Calculated properties

a shorted capacitor of polar (Pca21) Hf0.5Zr0.5O2 (001) between Si-ended CoSi2(001) electrodes, 8 cation planes thick, ordered alloy, fluorite-type CoSi2 strained to fit the film, abrupt single-domain model, polarization counted from cubic fluorite, with 1/2 O added for each outermost cation at its top interface, polarized away from the top interface
functional: r2SCAN+rVV10
remark: not checked against measurements; the electrode is strained by up to 5.1%
zero-field OOP polarization of the mid-film geometry (ref. cubic fluorite): 45.5 μC cm⁻²
D-field in the middle of the film: 43.3 μC cm⁻²
mid-film strain along the film normal, referenced to bulk with identical in-plane lattice constants: 0.2 %